Computed values

With rev-vdW-DF2, we obtain for a two-dimensional structure of NiIBr in R3m (2 layers) a maximum local spin moment of 1.263 μB.
With DFT-PBE, we obtain for ScIn2Al3N6 in Cm a mean Al–neighbor distance (4 nearest neighbors) of 1.945 angstrom.
With PBE+D3(BJ), we obtain for a two-dimensional structure of Sb$_{2}$STe$_{2}$ in R3m (1 layer) (remark: doubtful) an ionization potential (IP) of 5.71 eV.
Calculations on the RhAl$_{3}$ (11-20) surface in P-6m2 (5.8 Å film) with DFT-PBEsol yield an E$_{vac}$ − E$_{F}$ of 4.15 eV.